Within PBE+U, NaCoIrO4 (P4122) is found to have a unit-cell edge length a of 6.208 Å and a unit-cell parameter c of 8.599 Å. Within r²SCAN, TiPtSiGe (Pmn21) (+1% uniaxial strain along [100]) is found to have a unit-cell edge length a of 3.634 Å, a unit-cell edge length b of 5.551 Å, a unit-cell parameter c of 6.337 Å, a ρ of 8.927 g/cm^3, an average nearest-neighbor distance of 2.555 Å and a shortest Ge–X distance (X in the first shell) of 2.559 Å. Within GGA-PBEsol, chalcopyrite copper indium selenide is found to have a unit-cell edge length a of 5.768 Å, a unit-cell parameter c of 11.61 Å, a ρ of 5.785 g/cm^3 and an average nearest-neighbor distance of 2.452 Å. In the lab, CuInSe2 (I-42d) shows a = 5.78, c = 11.6 Å (chalcopyrite, 300 K) and a density of 5.77 g/cm³ (chalcopyrite). Within GGA-PBEsol, MnFeCo4Ni2 (P3m1) (+1% biaxial strain in the (0001) plane) is found to have a unit-cell edge length a of 2.478 Å, a unit-cell parameter c of 15.86 Å, a ρ of 9.133 g/cm^3, an average nearest-neighbor distance of 2.420 Å, a shortest Mn–X distance (X in the first shell) of 2.373 Å and a longest center-to-vertex distance in the Mn coordination polyhedron of 2.478 Å.